DFT results

Formula; Case; Functional; Remark; Result
HN(CH3)2_ad → N(CH3)2_ad + H_ad on RhSi(011) (MnP-type, Si-terminated, axes b < a < c); -; rev-vdW-DF2; -; "N–H distance in the transition state, breaking bond 1.53 Å; imaginary frequency of the transition state (magnitude, rigid slab) 908 cm-1; q_Bader(ads) at the TS -0.40 e; change in forward activation energy on including zero-point energy -0.24 eV"
NH2* → NH* + H* step on an Ru(0001) surface pre-dosed with 5.9 NH per nm²; 1.02 nm² cell; rev-vdW-DF2; counts from the reactant's rearranged layer; "N–H distance in the transition state, breaking bond 1.45 Å; imaginary frequency of the transition state (magnitude, rigid slab) 1113 cm-1; q_Bader(ads) at the TS -0.53 e; change in forward activation energy on including zero-point energy -0.18 eV"
the reaction CH2NH2* → CH2NH* + H* on Mo(111); -; rev-vdW-DF2; -; "N–H distance in the transition state, breaking bond 1.49 Å; imaginary frequency of the transition state (magnitude, rigid slab) 1276 cm-1; q_Bader(ads) at the TS -0.84 e; change in forward activation energy on including zero-point energy -0.24 eV"
reaction Mo((CH3)3CNH)((CH3)3CN)(NH2)* → Mo((CH3)3CNH2)((CH3)3CN)(NH)* on Mo/N-terminated β-Mo2N(001); -; rev-vdW-DF2; -; "N–H distance in the transition state, breaking bond 1.28 Å; N–H distance in the transition state, forming bond 1.33 Å; imaginary frequency of the transition state (magnitude, rigid slab) 1414 cm-1; q_Bader(ads) at the TS -0.76 e; change in forward activation energy on including zero-point energy -0.18 eV"
surface reaction NH2N_ads → NHN_ads + H_ads on single-crystal Ir(211); -; rev-vdW-DF2; -; "N–H distance in the transition state, breaking bond 1.47 Å; imaginary frequency of the transition state (magnitude, rigid slab) 1042 cm-1; q_Bader(ads) at the TS -0.34 e; change in forward activation energy on including zero-point energy -0.20 eV"
NH2* → NH* + H* on Al/Sc-terminated Al3Sc(111); -; rev-vdW-DF2; -; "N–H distance in the transition state, breaking bond 1.36 Å; imaginary frequency of the transition state (magnitude, rigid slab) 1393 cm-1; q_Bader(ads) at the TS -1.43 e; change in forward activation energy on including zero-point energy -0.18 eV"
TaN(10-11) surface reaction Ta(NH)Br* → TaNBr* + H* (ε phase, N-terminated slab); -; rev-vdW-DF2; -; "N–H distance in the transition state, breaking bond 1.30 Å; imaginary frequency of the transition state (magnitude, rigid slab) 1262 cm-1; q_Bader(ads) at the TS 0.07 e; change in forward activation energy on including zero-point energy -0.15 eV"
reaction NH* → H* + N* on Si-terminated TiSi(210) (axes b < c < a); -; rev-vdW-DF2; -; "N–H distance in the transition state, breaking bond 1.50 Å; imaginary frequency of the transition state (magnitude, rigid slab) 1334 cm-1; q_Bader(ads) at the TS -1.62 e; change in forward activation energy on including zero-point energy -0.18 eV"